Simulation summary

| Crystal | Space group | System | Theory | Remark | Result |
|---|---|---|---|---|---|
| Ag3 Co3 Sn2 | Pmm2 | +2% biaxial strain in the (100) plane | PBE | - | density of states within about 0.2 eV of the Fermi level 1.006 states/eV per atom; spin polarisation near the Fermi level -66.69 %; energy relative to the unstrained cell 3.732 meV/atom; mean in-plane stress, positive in tension 1.805 GPa |
| Ga1 Ge2 S5 Sb1 | - | nanosheet | PBEsol | doubtful | electron affinity 4.54 eV |
| MgCd2 | C2/m | +1% biaxial strain in the (001) plane | PBEsol | - | longest distance from Cd to its first shell of neighbours 3.149 Å; strain normal to the (001) plane -0.836 % |
| F3 In1 Mn1 | R3m | - | PBE | doubtful | hole mass (harmonic mean over directions) 1.431 m_e |